First-principles data

crystal; symmetry; theory; Zn–Ge nearest-neighbor distance [Å]; Au–Zn nearest-neighbor distance [Å]; NN Zn–Zn separation [Å]; La–Ge nearest-neighbor distance [Å]
Zn2AuLaGe; Imm2; r²SCAN; 2.47; 2.57; 2.57; 3.28